Simulation summary

Crystal, Space group, Case, Theory, Theoretical band gap [eV]
InGa2AlP2As2, Fmm2, -, WC, 0.8
ordered Ge0.5Si0.5O2, P-421m, "(0 0 1)-oriented surface, film thickness 11.2 Å", HSE06@PBE, 2.9